Calculated properties

## Tl2LiAgIBrCl2 (Pmm2)
vdW-DF-C09 results
remark: doubtful: the cell and its end members may not have kept one structure
energy of mixing from Tl2LiAgBr2Cl2 and Tl2LiAgI2Cl2 in the Pmm2 structure: -4.866 meV/atom